DFT results

ordered In₀.₄Al₀.₆As₀.₄Sb₀.₆ [R3m, #160], -4.5% equibiaxial strain in (0001); GGA-PBEsol; energy relative to the unstrained cell 45.40 meV/atom; mean in-plane stress, positive in tension -5.939 GPa